Computed values

Q: What does RPBE//rev-vdW-DF2 give for WI4_ads on tungsten (110) (remark: the same calculation in rev-vdW-DF2 missed its lab check on binding energies; some starts fell apart, so it may be short-lived)?
A: The ΔG_ads (harmonic approximation, 200 °C, 10 Pa) is -3.30 eV, the ΔG_ads (harmonic approximation, 300 °C, 10 Pa) is -3.00 eV and the ΔG_ads (harmonic approximation, 400 °C, 10 Pa) is -2.71 eV.

Task: estimate the rev-vdW-DF2 result for cyclo[C(CHCH2)CHCHCHCHCH] adsorbed on Ru(10-15) (remark: this method missed its lab check on binding energies).
Answer: ΔG_ads (harmonic approximation, 200 °C, 10 Pa) -2.47 eV, ΔG_ads (harmonic approximation, 300 °C, 10 Pa) -2.17 eV and ΔG_ads (harmonic approximation, 400 °C, 10 Pa) -1.86 eV

Q: What does optB88-vdW//rev-vdW-DF2 give for CpH adsorbed on Mo/N-terminated β-Mo2N(001) (remark: the same calculation in rev-vdW-DF2 missed its lab check on binding energies)?
A: The ΔG_ads (harmonic approximation, 200 °C, 10 Pa) is -1.23 eV, the ΔG_ads (harmonic approximation, 300 °C, 10 Pa) is -0.94 eV and the ΔG_ads (harmonic approximation, 400 °C, 10 Pa) is -0.65 eV.

Q: What does optB88-vdW//rev-vdW-DF2 give for NO adsorbed on Al-terminated RuAl(100) (remark: the same calculation in rev-vdW-DF2 missed its lab check on binding energies)?
A: The ΔG_ads (harmonic approximation, 200 °C, 10 Pa) is -2.14 eV, the ΔG_ads (harmonic approximation, 300 °C, 10 Pa) is -1.88 eV and the ΔG_ads (harmonic approximation, 400 °C, 10 Pa) is -1.62 eV.